Computed values

Crystal  System  Theory  Remark  Mean adsorption energy per N atom (N taken from gaseous NH3 minus 3/2 H2, negative if exothermic) [eV]
layer of atomic N on the Rh(111) surface  5.3 N/nm²  BEEF-vdW on rescaled rev-vdW-DF2 geometries  the same calculation in rev-vdW-DF2 missed its lab check on pure metals  0.65
layer of atomic N on the Mo(110) surface  5.3 N/nm²  rev-vdW-DF2  this method missed its lab check on pure metals  -1.04